Simulation summary

Ba3SeF3 (R-3)
functional: r²SCAN+rVV10
calculated band gap: 0.5 eV

Li$_{3}$CrCl$_{6}$ (R-3)
functional: HSE06
calculated band gap: 4.1 eV

K$_{3}$Sc$_{3}$TiS$_{8}$ (R-3m)
functional: HSE06
calculated band gap: 2.0 eV

CoReF$_{6}$ (R-3)
functional: HSE06
calculated band gap: 4.0 eV

LiTlMnI$_{4}$ (I-4)
functional: HSE06
calculated band gap: 3.8 eV

KBaPS$_{4}$ (Pnma)
functional: HSE06
calculated band gap: 3.3 eV

MnV3Sb2(PO4)6 (P1)
functional: HSE06
calculated band gap: 1.7 eV

MgSbF$_{6}$ (R-3)
functional: HSE06
calculated band gap: 1.3 eV

CuFeV$_{2}$O$_{7}$ (C2)
functional: HSE06
calculated band gap: 1.4 eV

Tl4PoBr2 (I-42d)
functional: r²SCAN+rVV10
calculated band gap: 1.1 eV

LaHoPdSe$_{3}$ (P2$_{1}$/m)
functional: HSE06
remark: 4f levels left out
calculated band gap: 0.5 eV

Fr$_{2}$ScF$_{5}$ (P4/mmm)
functional: HSE06
calculated band gap: 7.8 eV

CaMgB$_{12}$ (P4/mmm)
functional: r2SCAN
calculated band gap: 0.3 eV

NiGeP$_{3}$ (Cc)
functional: HSE06
calculated band gap: 0.0 eV

Li2Sn(OH)6 (P21/c)
functional: HSE06
calculated band gap: 5.9 eV

Ag$_{10}$Ge$_{3}$S$_{11}$ (P-1)
functional: HSE06
calculated band gap: 1.8 eV

BiMnSe2 (R-3m)
functional: HSE06
calculated band gap: 0.0 eV

CrRh$_{5}$As (P4/mmm)
functional: r2SCAN
calculated band gap: 0.0 eV

Ni3P2 (C2/m)
functional: HSE06
calculated band gap: 0.0 eV

CoNiPdPt (I-4m2)
functional: r2SCAN
calculated band gap: 0.0 eV

Sr$_{3}$AlV$_{2}$O$_{9}$ (P-3m1)
functional: r²SCAN+U
calculated band gap: 0.0 eV

Na2Cd(SO4)2·4H2O (P21/c)
functional: HSE06
calculated band gap: 6.3 eV

Ca$_{5}$GeSb$_{2}$ (Pnma)
functional: HSE06
calculated band gap: 0.7 eV

BaEuCd$_{4}$ (P6/mmm)
functional: r2SCAN
calculated band gap: 0.0 eV